First-principles data

[r²SCAN] tetragonal AlNiCo₂ (P4/mmm, #123), P = 6 GPa: lattice parameter a = 3.399 Å, unit-cell parameter c = 3.783 Å, crystal density = 7.734 g cm⁻³, nearest-neighbor distance averaged over all atoms = 2.403 Å, shortest Ni–neighbor distance in the first coordination shell = 2.403 Å, maximum distance from Ni to its first-shell neighbors = 2.543 Å